First-principles data

At the transition-state theory on ωB97M(2)//PBE0-D3(BJ) level, the gas-phase reaction ScCp3 + NH3 → ScCp2(NH2) + CpH (remark: not checked against measurements; the barrier from the reactants' complex may be much higher) shows a log10(k′/s⁻¹), with k′ the pseudo-first-order rate constant at 100 Pa co-reactant and 200 °C of -1.1, a log10(k′/s⁻¹), with k′ the pseudo-first-order rate constant at 100 Pa co-reactant and 300 °C of -0.5 and a log10(k′/s⁻¹), with k′ the pseudo-first-order rate constant at 100 Pa co-reactant and 400 °C of 0.0.

At the r2SCAN+rVV10 level, wurtzite AlN co-doped with Ca on 8.33% of cation sites and O on 8.33% of anion sites (fully relaxed, single Al₄₄Ca₄N₄₄O₄ SQS) (remark: this method missed its lab check) shows an ion-clamped dielectric constant perpendicular to c of 4.21 and an ε_∞ parallel to c of 4.38.

At the HSE06-D3(BJ)//r2SCAN+rVV10 level, the reaction O-H* + Zr(NMe2)4 → O-Zr(NMe2)3* + HNMe2 (first ligand exchange) on amorphous Ta₂O₅ with an areal OH density of 4.7 groups/nm² (1.27 nm² supercell) (remark: not checked against measurements; one patch of a glass that a learned potential made; other bonds change too) shows an energy change on going from the separated reactants to the separated products of -1.88 eV and a ΔE_des of the gaseous product of 0.32 eV.

At the r2SCAN+rVV10 level, polar o-HfO₂ co-doped on the cation sublattice with La (6.25%) and Nb (6.25%) ((001) thin film under -2% epitaxial strain, equal biaxial, one Hf₂₈La₂Nb₂O₆₄ SQS supercell, single-domain, Cartesian 1 along the longest lattice vector of the polar cell, 3 along +P with fluorite as the zero of polarization) (remark: not checked against measurements) shows a stiffness coefficient C11 of 442 GPa, a stiffness coefficient C22 of 411 GPa, a stiffness coefficient C33 of 412 GPa, a stiffness coefficient C23 of 157 GPa, a stiffness coefficient C13 of 145 GPa and a stiffness coefficient C12 of 196 GPa.

According to PBEsol ΔSCF on r2SCAN+rVV10 geometries, a Cl atom (bonded to Si and Co of the surface) of reacted ZrCl4 (split into Cl3Zr (on Co and Si) and Cl (on Co and Si)) on bare CoSi2(111), ending in a Si-Co-Si trilayer (coverage 0.91 per nm²) (remark: not checked against measurements; other products may be lower) has a Cl 2p3/2 BE shift (after adding the work function of the surface without adsorbates, reference: Cl attached to Zr in ZrCl₄ vapor) of -1.90 eV.

At the PBE0-D3(BJ)//ωB97X-D3(BJ) level, the gas-phase dissociative electron attachment e⁻ + IrMeCl2 → IrMeCl + Cl⁻ (remark: not checked against measurements; a ground state's spin is unsure) shows a 0 K thermochemical threshold energy of 0.19 eV.

At the optB88-vdW//rev-vdW-DF2 level, the reaction Al(CH3CH(CH2)CH3)(N(CH3)2)* → Al(N(CH3)2)* + CH3CH(CH2)CH3* on Al-terminated γ-TiAl(110) (remark: this method puts whole depositions too far uphill) shows a reaction energy with each species adsorbed separately of 0.87 eV.

At the B3LYP-D4/C-PCM level, the intermediate that forms when the Cl⁻ ion cleaves the Ga–O bond of an aqueous Ga(OH)₂(H₂O)-OGa(OH)₂(H₂O) cluster representing Ga₂O₃ (3 further explicit waters, etchant at 1 mol/L, a path on which the metal first binds the new group; at this point: with the bond whole and a new group other than water on the metal) shows a Ga–O distance to the leaving group of 1.897 Å, a gallium–chlorine distance in the new bond of 2.218 Å and an angle between the newly formed bond and the leaving-group bond of 109 deg.

At the harmonic transition-state theory on rev-vdW-DF2 level, the reaction N2H4* → 2 NH2* on Ru(0001) precovered with 1.9 (EtCp) per nm² (supercell area of 1.59 nm²) (remark: this method missed its lab check on clean surfaces' barriers; any barrier to entering the layer is left out) shows a log10 of the unblocked reaction probability per gas-surface encounter at 300 °C (no blocking by the layer) of 0.0.

According to transition-state theory on rev-vdW-DF2//r2SCAN+rVV10, the reaction W(CO)6 → W(CO)5* + CO (neutral ligand's displacement) on α-cristobalite SiO₂(101) with 4.9 single Si-OH groups per nm² (1.63 nm² supercell) (remark: not checked against measurements) has a log10(k/s⁻¹) from the adsorbed state at 300 °C of -0.1 and a log10(k/s⁻¹) from the adsorbed state at 400 °C of 1.9.

According to ωB97M-V//ωB97X-D3(BJ), the gas-phase dissociation Ru(NMe2)⁻ → Ru⁻ + NMe2 (remark: not checked against measurements; spin-contaminated; an atom's spin-orbit lowering may be too small) has a ΔE_diss(0 K) of 2.06 eV.

At the r2SCAN+rVV10 with spin–orbit coupling level, Se_W in free-standing monolayer 2H-WSe₂ under 4% biaxial tensile strain (remark: such values missed their lab check) shows a (+1/0) donor level above the valence band of -0.21 eV, a (+1/0) donor level below the conduction band of 1.17 eV, a (+1/0) charge transition level relative to the vacuum level of -5.47 eV, a (0/−1) acceptor level above the valence band of 1.00 eV, a (0/−1) acceptor level below the conduction band of -0.04 eV and a (0/-1) charge transition level relative to the vacuum level of -4.26 eV.